Computed values

- bixbyite In2O3 (Ia-3), vacancy of In, on the In site with 6 O neighbours at a mean 2.19 Å, net spin 3 μB at charge +2 and 2 μB at charge +1: r2SCAN + one-dimensional multiphonon theory with HSE06 coupling (remark: the same atoms are lower as another defect; the spin is unsure; one charge would lose its carrier to a band; other routes probably dominate; such values missed their lab check badly, and real capture can be far faster) electron capture cross-section σn at room temperature via direct multiphonon emission, defect charge q = +2 before capture 3.4e-21 cm²
- gas-phase DI channel e⁻ + SiI3 → 2e⁻ + SiI2⁺ + I: B2GP-PLYP-D3(BJ)//ωB97X-D3(BJ) (remark: not checked against measurements) 0 K thermochemical threshold energy 10.21 eV
- bare GaN(10-10), etch step NF3(g) → 3 F (each on 1 Ga) + N (on 1 N), which frees N2 (NF3 breaking its N-F bond), 0.99 nm² cell: rev-vdW-DF2//r2SCAN+rVV10 (remark: not checked against measurements) reactant adsorption energy (negative if bound) -0.28 eV, relative energy of the product (separated reactants = 0) -7.63 eV
- am-InGaZnO4, O atom (of a hydroxyl; neighbours Ga at 1.89 Å (which has 5 O), In at 2.09 Å (5 O); H at 1.013 Å; 1.01 Å from the defect) at an O vacancy holding two H (charge +2; as one H on metal and a hydroxyl; the missing O was bonded to 2 In and 1 Zn; nearest metals In at 2.0 Å, In at 2.3 Å, Zn at 2.7 Å, Ga at 3.4 Å and Ga at 3.6 Å): LAK on r2SCAN geometries (remark: such values missed their lab check; a learned potential made the glass; the structure isn't a minimum in HSE06; the sign means little, as η is near 1) oxygen-17 quadrupolar coupling C_Q -3.67 MHz, quadrupolar asymmetry 0.92
- C DB (three Si back bonds) with the DB atom replaced by B near the interface of SiO2 on the (0001) and (000-1) faces of 4H-SiC, 0.9 Å into the 4H-SiC from interface 2, the C face, (000-1), of 4H-SiC against SiO2: DFT-HSE06 (remark: one site in one model; this method missed its lab check) isotropic part of the 11B hyperfine tensor at the atom with the largest spin, charge state -1 154.2 MHz
- 4H-silicon carbide, vacancy–O complex (V_C–O_C), 4H polytype, charge +2, on the C site with 4 Si at 1.89 Å and the C site with 4 Si at 1.88 to 1.90 Å: DFT-r2SCAN (remark: such values missed their lab check; the frozen core may make Si's shifts 10 to 20% too large) initial-state chemical shift of the silicon 2p binding energy for one atom 1.5 Å from the centre of the defect, referenced to the perfect lattice 0.96 eV, initial-state chemical shift of the silicon 2p binding energy for one atom 2.0 Å from the centre of the defect, referenced to the perfect lattice 1.79 eV, average change in silicon 2p binding energy from its perfect-crystal value for 2 atoms 2.5 Å from the defect center (initial-state approximation) 1.39 eV, average change in silicon 2p binding energy from its perfect-crystal value for 2 atoms 3.0 Å from the defect center (initial-state approximation) 1.62 eV, initial-state chemical shift of the silicon 2p binding energy for one atom 3.5 Å from the centre of the defect, referenced to the perfect lattice 0.34 eV
- β-Si3N4(0001) with 6.0 Si-H and 6.0 NH per nm², surface Si atom (bonded to 4 N; 1.6 Å below the surface's top heavy atom; one of 9 alike): r2SCAN+rVV10 d_min(Si–N) 1.72 Å, d_max(Si–N) 1.74 Å
- reaction Ir(acac)(CO)2(g) + 6 O2(g) → Ir(s) + 7 CO2(g) + 3/2 H2(g) + 2 H2O(g), acac: acetylacetonate: ωB97M(2) with measured sublimation enthalpies (remark: the same calculation in ωB97M-V missed its lab check) ΔHr at 298 K -25.58 eV
- Br⁻ formation from gaseous MoBr2 by electron-induced ion-pair dissociation, leaving MoBr⁺: CCSD(T)//ωB97X-D3(BJ) (remark: not checked against measurements) 0 K thermochemical threshold energy 8.12 eV
- the reaction MoO(NH3)Cl2* → MoOCl2* + NH3* on Mo/N-terminated β-Mo2N(001): rev-vdW-DF2 (remark: this method puts whole depositions too far uphill; the program warned about an electronic state) reaction energy relative to isolated adsorbed species, without coadsorbate interactions -0.03 eV
- Ta-doped 180° (010) domain wall (Ta on the Hf site) in the polar orthorhombic Pca2_1 phase of HfO2, with the tetragonal pattern reversed and the polar layers in register, which is locally Pbca, charge +1, defect at (0, 0, 0) of the non-polar parent's cell, one defect per 53 Å² of wall, wall moving with oxygen crossing the cation plane: r2SCAN+rVV10 (remark: not checked against measurements; uncorrected for its images' field, which can attract the wall) barrier to the wall stepping through the defect in the more favorable direction 0.917 eV, energy barrier for the DW to step through the point defect, hard direction of motion 0.925 eV, largest overall uphill energy for the domain wall to get past the defect, easier of the two directions 0.953 eV, overall barrier to wall passage through the defect, higher-barrier direction 0.953 eV
- adsorbate-free W(110), surface W atom (bonded to 10 W, and to C and S of the adsorbate; 0.1 Å above the adsorbate-free surface's top heavy atom) beside reacted thiophene (split into C4H4 (on W) and S (on W)), coverage 0.88 per nm²: r2SCAN+rVV10 (remark: other products may be lower) shortest W–W bond 2.74 Å, longest W–W bond length 3.27 Å, surface–adsorbate W–C bond length 2.15 Å, surface–adsorbate W–S bond length 2.44 Å
- initially bare rutile SnO2(110), after adsorbing 1.6 HCl per nm², reaction HCl(g) → HCl(surface, split or whole), 1.29 nm² cell: rev-vdW-DF2//r2SCAN+rVV10 (remark: not checked against measurements; sensitive to the slab's thickness) average reaction energy from zero to this coverage -2.14 eV, coverage-averaged reaction energy, 0.8 nm⁻² → this coverage -2.17 eV
- germanium vacancy (V_Ge) near the interface of SiO2 with (001)-oriented Si0.75Ge0.25 biaxially strained to match silicon, 7.7 Å into the Si0.75Ge0.25 from interface 1, at a site bonded to 1 Ge + 3 Si: DFT-HSE06 (remark: one site in one model; not converged with the cell's size; this method missed its lab check) vertical charge transition level above the Si0.75Ge0.25 VBM (charge 0 → -1) 0.57 eV, reorganisation energy released in charge state -1 after vertical charge transition from 0 0.23 eV, vertical charge transition level above the Si0.75Ge0.25 VBM (charge -1 → 0) 0.13 eV, reorganisation energy released in charge state 0 after vertical charge transition from -1 0.21 eV, ΔQ = (Σ mi ΔR_i²)^½ between charge states 0 and -1 9.5 amu^½ Å
- a-SiO2 slab with 4.1 surface OH per nm², reaction O-H* + AlCl3 → O-AlCl2* + HCl, 1.45 nm² cell: ωB97M-V//r2SCAN+rVV10 (remark: not checked against measurements; one patch of a glass that a learned potential made; the slab has a lower form) final-state energy with products adsorbed, relative to reactants at infinite separation -1.14 eV, overall energy change of reaction from isolated reactants to isolated products -0.87 eV, desorption energy E_des of the gas-phase product 0.27 eV
- scission of surface-bound SiCl3CH3 into surface-bound CH3 and SiCl3 on Cu(111): harmonic transition-state theory on rev-vdW-DF2 (remark: this method missed its lab check on barriers; a lower path, on which other bonds change too, may exist; only an estimate, as no saddle converged; further bonds break past the saddle) log₁₀ of the forward rate constant kf (s⁻¹) at 200 °C -1.3, log₁₀ of the forward rate constant kf (s⁻¹) at 300 °C 1.3, log₁₀ of the forward rate constant kf (s⁻¹) at 400 °C 3.2, log10 kb (s⁻¹ per site, unit coverages) at 300 °C 5.0, log10 of the reactive uptake coefficient per gas-surface collision at T = 300 °C -11.5
- a-Al2O3 slab with 7.2 surface OH per nm², tricarbonyl(cycloheptatriene)molybdenum adsorbed on a full inhibitor layer of butylphosphonic acid (bound by BuPO3H2 + OH* → PC4H10O3* + H2O; 5.4 per nm²), less one molecule per cell,, 1.11 nm² cell, gas at 10 Pa: transition-state theory on r2SCAN+rVV10 (remark: not checked against measurements; one patch of a glass that a learned potential made; the reference layer relaxed to a lower form; the slab has a lower form; with estimated vibrations) log10 of the equilibrium fractional coverage by the intact molecule at 250 °C, ignoring reactions -7.6
- ZnO(0001) (wurtzite, hydroxylated, 5.6 bridging OH/nm²), Si atom (in ClH2Si; bonded to 2 H and Cl, and to O of the surface) of the adsorbed product of the step O-H* + SiH2Cl2 → O-SiH2Cl* + HCl, coverage 0.92 per nm²: PBEsol ΔSCF on r2SCAN+rVV10 geometries (remark: its lab check passed, but had no case like this; the slab has an unscreened polarization field; the slab's own field lowers the top's lines by roughly 0.2 eV against the substrate's; the product may have lower forms) Si 2p3/2 core-level binding energy (CLBE, from the surface's pre-adsorption vacuum level, aligned to one measured peak) 105.25 eV
- disilicon dinitride oxide (Cmc2_1, orthorhombic), vacancy–B complex (V_N–B_Si), charge -1, spin 1/2, about C1 symmetry, nucleus: Si with 1 O at 1.68 Å, 2 N at 1.81 to 1.83 Å and 1 Si at 2.48 Å, 2.92 Å from the atom with the most spin: DD-PBE0 on HSE06 geometries (remark: this charge is never the stable one; the isotropic part lacks core polarization) isotropic hyperfine interaction with the ²⁹Si nucleus -150 MHz, ²⁹Si anisotropic hyperfine parameter b (with A∥ = a + 2b) -21.1 MHz
- initially bare m-HfO2(-111) at an oxygen replacement density of 3.1 nm⁻², with 2 Cl taking the place of each O, 1.31 nm² cell: r2SCAN+rVV10 mean Bader charge before modification of surface Hf bonded to 1 Cl of the added atoms 2.69 e, final-state mean Bader charge of surface hafnium bonded to 1 added Cl 2.68 e, starting mean length of the surviving Hf–O back bonds at surface Hf to which 1 added Cl will be bonded 2.149 Å, mean Hf–O back-bond length after modification, intact back bonds of surface Hf bonded to 1 added Cl 2.129 Å
- Si27C18O45H54 model of organosilicate glass (SiCOH) with a methyl-to-silicon ratio of 2:3, reaction Si-O + H2S → Si-SH + H-O of one molecule with one Si-O bond, at one 1.64 Å bond picked for a low product, with the attacked Si bonded to 3 O and 1 C, and the leaving O to 2 Si at an angle of 134° to the bond, in the product: r2SCAN+rVV10 (remark: the glass is a bond-switching model) net Bader charge of the silicon atom under attack 3.02 e, Bader charge on the leaving O atom -1.47 e, Bader charge of the sulfur from the molecule -0.70 e, Bader charge q(H) of the transferred atom 0.64 e
- amorphous indium gallium zinc oxide with an atomic ratio of In:Ga:Zn = 10:1:1, H atom (neighbours Zn at 1.83 Å (which has 5 O), In at 2.44 Å (5 O); nearest O at 2.24 and 2.49 Å) with the most spin in its sphere at interstitial H (charge 0; as H on metal; nearest metals Zn at 1.8 Å, In at 2.4 Å, Ga at 2.7 Å, In at 3.0 Å and Ga at 3.1 Å): HSE06 on r2SCAN geometries (remark: a learned potential made the glass; this form is never the stable one in HSE06) s-projected atomic spin population (PAW sphere) 0.283 electrons
- Al3Ni5 (Cmmm, orthorhombic), Ni-site vacancy, with the a axis shorter than b: RPBE (remark: the same calculation in r2SCAN missed its lab check on diffusion in compounds) migration energy Em (∥ c) 1.67 eV, defect formation energy plus migration barrier along the c axis, stoichiometric crystal at 300 °C 2.61 eV
- polar orthorhombic (Pca21) HfO2 with Sb on 18.8% of the cation sites and compensating vacancies on 4.69% of the O sites, stress-free, one quasi-random Hf26Sb6O61 cell, single domain, axis 1 the long one and 3 along the polarization as counted from fluorite: DFT (LDA) (remark: not checked against measurements) elastic constant C44 80 GPa, elastic constant C55 64 GPa, elastic constant C66 103 GPa